First-principles data

orthorhombic NiSi [Pnma], interstitial H paired with As substituting for Si, MnP type structure, 96-site supercell, 2.15 Å apart, sharing 2 host neighbours, H beside 3 Ni and 1 Si by DFT-r2SCAN → nearest H–Ni separation 1.58 Å